DFT results

compound & symmetry & case & theory & remark & result \\
\hline
amorphous indium gallium oxide with an atomic In:Ga ratio of 3:1 & - & O atom (bonded to 4 In; 3.49 Å from the defect) at interstitial H (charge +1; as a hydroxyl; nearest metals In at 2.7 Å, In at 2.8 Å, In at 2.8 Å, Ga at 3.0 Å and In at 3.2 Å) & HSE06 on r2SCAN geometries & such values missed their lab check; a learned potential made the glass; includes a lasting rearrangement of the glass & ¹⁷O NMR quadrupolar coupling parameter C_Q -2.76 MHz \\
BF$_{3}$ on an a-SiO$_{2}$ surface with an OH density of 4.1 nm⁻² & - & adsorbed as the whole molecule, 0.69 per square nanometre & r2SCAN+rVV10 & one small patch, and a learned potential made the glass; the surface is metastable, as it has a lower form; at best metastable, as a reacted form is lower in r2SCAN+rVV10 & shortest bond from adsorbate B to surface O 1.59 angstrom; shortest O-H···F hydrogen bond length, from surface H to acceptor F 1.88 angstrom; largest change in d(B–F) from the free to the adsorbed molecule 0.101 angstrom \\
isolated system of one neutral silicon atom and one neutral gallium atom & - & lowest-energy electronic solution found, head-on encounter, energy as E$_{CM}$ & scalar-relativistic Hartree-Fock & not checked against measurements & distance of closest approach at 1 eV 1.864 angstrom; distance of closest approach at 3 eV 1.736 angstrom; distance of closest approach at 10 eV 1.491 angstrom; distance of closest approach at 30 eV 1.205 angstrom; distance of closest approach at 100 eV 0.907 angstrom; distance of closest approach at 300 eV 0.692 angstrom \\
reaction Ti(N(CH3)2)2(Cp)* → Ti(N(CH3)2)2* + (Cp)* on Si-terminated C54-TiSi2(111) & - & - & harmonic transition-state theory on optB88-vdW//rev-vdW-DF2 & the same calculation in rev-vdW-DF2 missed its lab check on barriers; the barrier may be too low, as DFT didn't follow the whole path; DFT didn't follow the whole path & log10 k$_{f}$(200 °C) in s⁻¹ 1.1; log10 k$_{f}$(300 °C) in s⁻¹ 3.4; log10 k$_{f}$(400 °C) in s⁻¹ 5.0 \\
isolated system of one neutral neon atom and one neutral tellurium atom & - & μ < 0 if Te is δ−, lowest-energy electronic solution found & scalar-relativistic r2SCAN & - & dipole moment μ at an interatomic distance of 0.2 Å 1.60 D; dipole moment μ at an interatomic distance of 0.25 Å 3.27 D; dipole moment μ at an interatomic distance of 0.3 Å 1.18 D; dipole moment μ at an interatomic distance of 0.35 Å 1.94 D; dipole moment μ at an interatomic distance of 0.4 Å 1.65 D; dipole moment μ at an interatomic distance of 0.45 Å 2.09 D \\
InAs (F-43m) at a substitutional Te doping level of 5.6×10²⁰ cm⁻³ (As-site dopant fraction x = 3.12%) & - & neutral dopants in a periodic supercell, lattice constants fixed at the undoped r2SCAN+rVV10 values, without SOC & DFT (r2SCAN) & the same calculation in HSE06 missed its lab check; the sampled k-points may miss some valleys & shift of the absorption edge to higher energy in the dopant-free host with the same number of extra electrons in jellium 1.417 eV; optical effective mass of the undoped host with the same number of electrons added in a jellium background 0.237 m_e; unscreened plasma energy ħω_p of the undoped host at the same electron density in jellium 1.80 eV \\
gaseous MoMe5 & - & name: pentamethylmolybdenum & binary-encounter-Bethe (BEB) theory on Hartree-Fock orbitals with an ωB97M-V threshold & not checked against measurements; Hartree-Fock's electronic state may differ from DFT's & maximum total electron ionization cross section σ$_{max}$ 20.7 Å²; energy of the electron-impact ionisation cross-section maximum 72 eV \\
clean (110) surface of tungsten & - & O atom (in CO; bonded to C, and to 2 W of the surface) of the adsorbed product of the step W(CO)6 → W(CO)5* + CO*, θ = 0.88 nm⁻² & r2SCAN on r2SCAN+rVV10 geometries & the product may have lower forms & Q$_{Bader}$ of O (ground state) -1.19 e; q$_{Bader}$(O) with the core hole (hole charge included) -0.78 e; change in adsorbate Bader electron population from the ground state to the core-hole state (overestimates electron transfer) 0.89 \\
wurtzite GaN with 33.3% In on the cation sublattice & - & single-domain (0001) epitaxial film, +3% biaxial strain, alloy modeled by one Ga$_{32}$In$_{16}$N$_{48}$ SQS & r2SCAN+rVV10 & not checked against measurements & stress-form piezoelectric constant (e33) 1.43 C/m2; stress-form piezoelectric constant (e31) -0.25 C/m2; stress-form piezoelectric constant (e15) -0.21 C/m2; e31,f -0.72 C/m2 \\
elementary step CCHCHCO* + * → CCHCHC* + O* on Rh(211) & - & - & rev-vdW-DF2 & - & TS C···O distance (bond cleavage) 1.86 angstrom; modulus of the imaginary harmonic frequency of the transition structure on a rigid slab 460 cm-1; net QTAIM charge on the adsorbate in the transition state -1.15 e; ZPE correction to E$_{a}$,fwd -0.02 eV \\
reaction Al(CH3CH(CH2)CH3)2(iPr-amd)* → Al(CH3CH(CH2)CH3)(iPr-amd)* + CH3CH(CH2)CH3* on Al/Co-terminated CoAl(110) & - & iPr-amd: N,N'-diisopropylacetamidinate & optB88-vdW//rev-vdW-DF2 & this method puts whole depositions too far uphill & reaction energy with each species adsorbed separately -1.06 eV \\
amorphous In-Zn oxide (In:Zn = 1:1) & - & O atom (neighbours Zn at 1.94 Å (which has 4 O), In at 2.05 Å (5 O), Zn at 2.16 Å (4 O), In at 2.23 Å (6 O); 2.89 Å from the defect) at an O vacancy holding one H (charge +1; as H on metal; the missing O was bonded to 1 In and 3 Zn; nearest metals Zn at 1.9 Å, Zn at 2.0 Å, Zn at 2.2 Å, In at 2.4 Å and Zn at 3.0 Å) & r2SCAN ΔSCF & not checked against measurements; a learned potential made the glass; without the cell's charged background, about 0.2 eV higher per unit of positive charge & O 1s core-level binding energy shift relative to the O average in the defect-free film -0.20 eV \\
N_Ru in Ru(0001) (site depth 2.1 Å) & - & optimized geometry has N off its nominal site & rev-vdW-DF2 & - & z(N) − z(top atoms of clean surface) -0.85 angstrom; off-site displacement of N 1.92 angstrom; minimum N–Ru interatomic distance 1.93 angstrom; Bader charge of the nitrogen atom -0.94 e; maximum displacement of the host atoms 0.19 angstrom \\
aqueous conversion of [Zn(HCO3)(OH)(H2O)3] (trigonal bipyramidal, singlet, ligand bound by 1 O, protonated at O) to [Zn(CO3)(H2O)3] (trigonal bipyramidal, singlet, ligand bound by 2 O) & - & balanced by liquid water; ligand, in any protonation state: carbonate & LC-ωPBE-D3(BJ)/SMD//B3LYP-D4 with no outer waters & not checked against measurements & standard Gibbs energy change (ΔG°, 25 °C) -3.4 kJ mol⁻¹ \\
zinc-blende CdS & F-43m, cubic & interstitial Ta atom (Ta$_{i}$) & DFT (r2SCAN) & the spin is unsure; a lower state may be missing & number of unpaired spins in charge state +5 0.0; number of unpaired spins in charge state +4 1; number of unpaired spins in charge state +2 1; number of unpaired spins in charge state +1 2; μ_Ta in the PAW sphere at defect charge state q = +4 0.56 μ_B; μ_Ta in the PAW sphere at defect charge state q = +2 0.65 μ_B \\
aqueous Ge(OGeH$_{3}$)(OH)$_{2}$-OGeH$_{3}$ + F⁻ reaction (Ge–O cleavage, GeO$_{2}$ cluster model) & - & associative attack at 1 molar etchant, with 3 more water molecules included explicitly & ωB97M-V/SMD//B3LYP-D4 & this method missed its lab check & ΔG‡ at 25 °C (maximum rise in G from the reactants or any prior minimum) 71.3 kJ mol⁻¹; log10 of the reaction rate per bond in 1/s from the Eyring equation at 25 °C with 1 M etchant 0.3; base-10 logarithm of the second-order rate constant per bond in L/(mol·s) from the Eyring equation at 25 °C and infinite dilution 0.3 \\